The (010) surface of AuAg4Sn (Amm2) (9.2 Å film) was studied in r²SCAN, where its work function φ equals 4.40 eV. Within PBEsol+D3(BJ), a neutral vacant gallium site (VGa) in CuGaAl (P4/nmm, tetragonal) (24-atom supercell, elemental reference states) (remark: doubtful: it includes the strain energy of another functional's geometry) is found to have an E_f of 2.09 eV.